Computed values

Compound, System, Theory, Remark, Shortest Si-Ru distance [Å], Bader charge of the Si solute [e], "Expansion normal to the boundary, relative to the clean one [Å]"
silicon at the Σ7 twist grain boundary on the (0001) plane of hcp ruthenium, "substituted for Ru, areal solute concentration 2.26 atoms/nm²", DFT-r2SCAN, the solute changed the boundary's structure, 2.40, 0.43, 0.00